Q: What does r2SCAN give for an O atom (bonded to 1 In and 2 Ga at 1.85 to 2.24 Å) in a-InGaZnO4 at a low density of 4.75 g/cm³ (defect-free, melt-quenched sample 2) (remark: such values missed their lab check; a learned potential made the glass)?
A: The NQCC C_Q for ¹⁷O is -4.90 MHz and the quadrupolar asymmetry is 0.59.